| Formula | System | Method | Remark | C_Q (e²qQ/h) of ¹¹⁵In [MHz] | EFG tensor asymmetry |
|---|---|---|---|---|---|
| amorphous InGaZnO4 (a-InGaZnO4) | In atom (bonded to 5 O and 1 H; to 5 O without the defect; 2.17 Å from the defect) at an O vacancy holding two H (charge 0; as two H on metals; the missing O was bonded to 1 In, 1 Ga and 1 Zn; nearest metals Ga at 1.9 Å, Zn at 2.3 Å, In at 2.5 Å, Ga at 2.8 Å and Ga at 3.1 Å) | r²SCAN | such values missed their lab check, which had only other elements; a learned potential made the glass; includes a lasting rearrangement of the glass | 202 | 0.30 |